Simulation summary

Compound & Symmetry & Case & Functional & Remark & Result \\
\hline
Zr & P63/mmc & interstitial C at the prismatic ⟨a⟩ edge dislocation, Burgers vector 1/3⟨11-20⟩, line along [0001], glide plane (1-100), one defect per 10.2 Å of line & r2SCAN on PBEsol geometries & this method missed its lab check in other metals & binding energy to the dislocation (positive = attractive) 0.16 eV \\
bixbyite In$_2$O$_3$ & Ia-3 & germanium-nitrogen pair (GeIn–NO), most stable geometry for each charge state & DD-r2SCAN & the supercell may bias an open shell's anisotropy; not checked against measurements & P$_{min}$ (q = +3, E$_F$ at VBM), lowest principal value of the elastic dipole tensor P$_{ij}$ (P > 0 for expansion) -2.4 eV; intermediate principal value of the elastic dipole tensor (positive = expansive) for charge state +3, Fermi level at the VBM 3.7 eV; largest principal value of the elastic dipole tensor in charge state +3 with the Fermi level at the VBM (positive for lattice expansion) 11.5 eV \\
β-phase Si$_3$N$_4$(0001) at coverages of 6.0 NH$_2$ nm⁻² and 6.0 NH nm⁻² & - & reaction N-H* + SiHMe(OEt)2 → N-SiHMe(OEt)* + EtOH (first ligand exchange), A$_{cell}$ = 1.50 nm² & r2SCAN+rVV10 & not checked against measurements & energy change on reactant adsorption (adsorbed minus separated) -0.72 eV; ΔE from infinitely separated reactants to infinitely separated products 0.09 eV; E(separated products) − E(separated reactants) at the best site found 0.00 eV; energy of the adsorbed products relative to the separated reactants, prior to desorption -0.15 eV; ΔE$_{des}$ (gaseous product) 0.24 eV \\
InGaZnO$_4$ (amorphous, quench rate = 3 K/ps) & - & In atom (bonded to 5 O; 3.81 Å from the defect) at interstitial H (charge -1; as H on metal; nearest metals Zn at 1.6 Å, Ga at 1.7 Å, Zn at 3.0 Å, Ga at 3.2 Å and In at 3.3 Å) & r2SCAN meta-GGA & not checked against measurements; a learned potential made the glass; usually not the lowest form at this charge; without the cell's charged background, about 0.2 eV higher per unit of positive charge; with the core hole its sign may differ & In 1s binding energy shift without final-state effects, relative to the In average in the defect-free film 0.69 eV; In 1s binding energy shift in the initial-state approximation, relative to the same atom without the defect -0.01 eV \\
gaseous RuI(CO)3 & - & name: tricarbonyliodoruthenium & binary-encounter-Bethe (BEB) theory on Hartree-Fock orbitals with an ωB97M-V threshold & not checked against measurements & electron-impact total ionization cross section (TICS) at 10 eV 0.734 Å² \\
gas-phase reaction of Ti(CH$_3$)Cl$_3$ with HN(CH$_3$)$_2$ to form Ti(N(CH$_3$)$_2$)Cl$_3$ by proton transfer and CH$_4$ elimination & - & - & transition-state theory with Eckart tunneling on r2SCAN-D4//ωB97X-D3(BJ) & the same calculation in ωB97M-V missed its lab check on rates & log10 k at 100 °C (high-pressure limit, k in cm³ molecule⁻¹ s⁻¹) -19.3; log10 k at 200 °C (high-pressure limit, k in cm³ molecule⁻¹ s⁻¹) -18.5; log10 k at 300 °C (high-pressure limit, k in cm³ molecule⁻¹ s⁻¹) -17.9; log10 k at 400 °C (high-pressure limit, k in cm³ molecule⁻¹ s⁻¹) -17.4 \\
Si–Si bond cleavage by water in the Si cluster model Si(SiH$_3$)F$_2$-SiH$_3$ in the aqueous phase & - & in pure water, 6 extra waters treated explicitly, associative pathway other than the most favorable one found & LC-ωPBE-D3(BJ)/SMD//B3LYP-D4 & this method missed its lab check & largest free energy barrier at 25 °C measured from the reactants or any preceding minimum 85.8 kJ mol⁻¹ \\
Ru diffusion along the coincidence interface of Rh(111) with Ti-terminated TiN(111) & - & matched at 16:13 surface cells, rotated by 13.9°, TiN strained by -0.4% and -0.4% & RPBE & the same calculation in r2SCAN missed its lab check; an idealized interface; metastable, as the host can rebuild around the defect; not relaxed in its magnetic state & change in diffusion activation energy from bulk to boundary (direction of lowest activation energy) -0.39 eV; effective boundary activation energy with segregation, Q$_{gb}$ + E$_{seg}$, minus the bulk activation energy (lowest-Q direction) -0.32 eV \\
the gas-phase protolysis Ni(CH2CHCH2)Cp + HBr → NiCpBr + CH3CHCH2 & - & - & CCSD(T)//ωB97X-D3(BJ) & the same calculation in ωB97M-V missed its lab check on transition metals' reaction enthalpies; a large T1 diagnostic & heat of reaction ΔH at 298 K -34.1 kJ mol⁻¹ \\
isolated Nb atom on a single MoTe$_2$ layer & - & - & r2SCAN+rVV10 & this method missed its lab check on metal adatoms; one such structure, met by chance & adsorption energy of the atom from vacuum, after it has incorporated into or reconstructed the surface -4.152 eV \\
aqueous Si-O scission with HF$_2$⁻ as the etching species (SiF$_3$-OSi(OH)$_3$ cluster for SiO$_2$) & - & 1 M etchant, 6 more waters treated explicitly, associative channel & ωB97M-V/SMD//B3LYP-D4 & this method missed its lab check & electronic energy ΔE of the prereaction complex referenced to the free reactants -50.1 kJ mol⁻¹; relative electronic energy of TS1 (Si–F bond forming, separated reactants = 0) -46.0 kJ mol⁻¹; electronic energy of formation of the first intermediate (adduct) from the isolated reactants -92.0 kJ mol⁻¹; electronic energy of the second transition state relative to the separated reactants, Si-F forms and H transfer -73.6 kJ mol⁻¹; electronic energy of the addition intermediate Int2 relative to the separated-reactant asymptote -120.8 kJ mol⁻¹; electronic energy of the third saddle point (H transfer) relative to the separated-reactant limit -116.8 kJ mol⁻¹ \\
O vacancy with added 2 F near the interface of SiO2 on Si(001) (model 3) & - & 0.3 Å deep in Si, measured from interface 1 & r2SCAN meta-GGA & one site in one model; one charge is only metastable; the same calculation in HSE06 missed its lab check & defect level (+2/+1) above E$_V$ of silicon -0.17 eV \\
HfO$_2$(-111) (monoclinic, fluorinated, 18.3 F/nm²) & - & one impact of a neutral 25 eV Kr atom, normal incidence, aim point 0.1 Å from the highest-lying Hf, line–atom distances 0.54 Å (F, 1.8 Å above top) and 0.10 Å (Hf, at top), 0 K slab, depth = distance below the highest host atom, negative when above & r2SCAN molecular dynamics & one trajectory, not a mean & ΔE$_{pot}$(t = 1.3 fs) -0.01 eV; ΔE$_{pot}$(t = 9.8 fs) 0.13 eV; ΔE$_{pot}$(t = 18.4 fs) 1.59 eV; ΔE$_{pot}$(t = 29.1 fs) 6.60 eV; ΔE$_{pot}$(t = 41.1 fs) 5.21 eV; ΔE$_{pot}$(t = 56.6 fs) 8.49 eV \\
N substituting for O near the a-Al$_2$O$_3$/a-InGaZn$_4$O$_7$ interface & - & mixed Al/Ga/Zn coordination (1/2/1), 1.0 Å inside a-InGaZn$_4$O$_7$ from interface 1 & HSE06 hybrid DFT & one site in one model; shallow levels aren't counted; a nearby site is lower; a lower state of another sort isn't counted; includes a wider rearrangement of the stack; a more oxidized form may be more stable & q(E$_F$ = E$_{VBM}$), a-InGaZn$_4$O$_7$ 5 e; charge state of lowest formation energy at the conduction band minimum of amorphous InGaZn$_4$O$_7$ -1 e \\
CH$_3$CH$_2$I* → CH$_3$CHI* + H* on acac-precovered Mo(110) (2.3 acac/nm²) & - & 1.75 nm² cell, acac: acetylacetonate & r2SCAN+rVV10//rev-vdW-DF2 & not checked against measurements; an adsorbed state may be short-lived; the layer has a lower arrangement that the search missed & ΔE of reaction with adsorbates at infinite separation -0.14 eV \\
rhombohedral NbLiO$_3$ & R3c & gadolinium-on-lithium substitution (GdLi) & HSE06 hybrid DFT & - & zero-phonon energy for hole capture at a centre of charge +1 4.51 eV; Franck–Condon shift for hole capture at charge +1 0.51 eV; average phonon energy for hole capture in charge state +1 55 meV; HR factor S, lower limit (h⁺ capture, charge state +1) 9.3; classical hole capture barrier from the configuration coordinate diagram (initial charge +1) 7.76 eV; luminescence band maximum for radiative capture of a hole by the defect with charge +1 3.99 eV \\
A-type La$_2$O$_3$ & - & scandium-on-lanthanum substitution (ScLa), charge +1, spin 1/2, about Cs symmetry, nucleus: La with 7 O at 2.30 to 2.74 Å, 2.74 Å from the atom with the most spin & DD-PBE0 on HSE06 geometries & the isotropic part lacks core polarization & isotropic HFCC for lanthanum-139 -16.1 MHz; ¹³⁹La dipolar hyperfine term A$_{dip}$ (A∥ = A$_{iso}$ + 2A_dip) 19.7 MHz \\
the gas-phase ion-pair formation e⁻ + CoH(iPr-amd) → CoH⁻ + iPr-amd⁺ (rearranged) + e⁻ & - & iPr-amd: N,N'-diisopropylacetamidinato & r2SCAN-D4//ωB97X-D3(BJ) & not checked against measurements; a ground state's spin is unsure & E$_{th}$ (thermochemical, 0 K) 8.39 eV \\
SnO2 (P42/mnm) with I on 1.04% of the O sites (5.7×10²⁰ cm⁻³) & - & periodic array of neutral dopants, at the undoped r2SCAN lattice, site symmetry m, no spin-orbit coupling & TASK on r2SCAN geometries & not checked against measurements; another form is close in energy, and other methods may prefer it & rigid-band E$_F$ − E$_{CBM}$ of the pure host at equal electron concentration 0.827 eV; Fermi-level density of states N(E$_F$) for the same number of electrons in rigid host bands 1.2e+21 per eV per cm³ \\
gaseous MoCl5(OSiMe3) & - & name: pentachloro(trimethylsiloxo)molybdenum & binary-encounter-Bethe (BEB) theory on Hartree-Fock orbitals with an ωB97M-V threshold & not checked against measurements & electron-impact total ionization cross section (TICS) at 12 eV 0.709 Å²; electron-impact total ionization cross section (TICS) at 15 eV 3.48 Å²; electron-impact total ionization cross section (TICS) at 20 eV 10.8 Å²; electron-impact total ionization cross section (TICS) at 30 eV 21.2 Å²; electron-impact total ionization cross section (TICS) at 50 eV 29.8 Å²; electron-impact total ionization cross section (TICS) at 70 eV 31.6 Å² \\
alpha-quartz SiO2 & P3221 & F on O's site next to Sn on Si's site, in its lowest form at each charge & r2SCAN meta-GGA & the supercell may bias an open shell's anisotropy; not checked against measurements & strain derivative of the formation energy in charge state 0 under tensile biaxial strain in the (001) plane -123 meV/%; lowest slope of formation energy vs. tensile strain among defect orientations, uniaxial stress along [100], charge 0 -80 meV/%; highest slope of formation energy vs. tensile strain among defect orientations, uniaxial stress along [100], charge 0 -26 meV/% \\
(10-10)-oriented GaN functionalized with a single NH$_2$ at every surface Ga site and a single H at every surface N site & - & reaction N-H* + Ti(NMe2)4 → N-Ti(NMe2)3* + HNMe2 (first ligand exchange), A$_{cell}$ = 0.99 nm² & HSE06-D3(BJ)//r2SCAN+rVV10 & not checked against measurements & energy change on reactant adsorption (adsorbed minus separated) -0.90 eV; ΔE from infinitely separated reactants to infinitely separated products -0.67 eV; energy of the adsorbed products relative to the separated reactants, prior to desorption -0.37 eV \\
amorphous 1:1:4 indium-gallium-zinc oxide & - & Zn atom (neighbours O at 1.97, 2.00 and 2.00 Å; H at 1.67 Å; nearest metal Zn at 3.02 Å; 1.67 Å from the defect) at an O vacancy holding two H (charge 0; as two H on metals; the missing O was bonded to 2 In and 2 Zn; nearest metals In at 2.0 Å, Zn at 2.1 Å, Zn at 2.2 Å, In at 2.9 Å and Ga at 3.1 Å) & r2SCAN meta-GGA & such values missed their lab check; a learned potential made the glass & ⁶⁷Zn NQCC (C_Q) 16.2 MHz; electric-field-gradient (EFG) asymmetry η 0.87 \\
half-cell reaction [TiCl(OH)$_4$(H$_2$O)]⁻(aq) + H⁺(aq) + e⁻ ⇌ [TiCl(OH)$_3$(H$_2$O)$_2$]⁻(aq) & - & - & ωB97M-V/SMD//B3LYP-D4 with 12 explicit outer waters & the method's mean absolute error on like measurements is 0.19 V & standard reduction potential vs. SHE 0.03 V \\